Calculations on the reaction Ge-Se + H2 → Ge-H + H-Se of one molecule with one Ge-Se bond in amorphous phase of GeSe (before reaction, molecule next to a 2.52 Å scissile bond chosen as representative, where the attacked germanium has 3 Se ligands and the leaving selenium binds 2 Ge at 109° to the bond) with r2SCAN+rVV10 (remark: a learned potential made the glass) yield a Bader charge on the attacked Ge atom of 0.71 e, a Bader charge on the leaving Se atom of -0.66 e, a q_Bader(attacking H of the molecule) of 0.00 e and a net Bader charge on the transferring H of -0.05 e.
Calculations on the reaction Ge-Se + NH3 → Ge-NH2 + H-Se of one molecule with one Ge-Se bond in amorphous GeSe2 (at one 2.4 Å bond picked as typical, with the attacked Ge bonded to 4 Se, and the leaving Se to 2 Ge at an angle of 101° to the bond, before the molecule comes) with r2SCAN+rVV10 (remark: a learned potential made the glass) yield a Bader charge on the attacked Ge atom of 0.99 e and a Bader charge on the leaving Se atom of -0.55 e.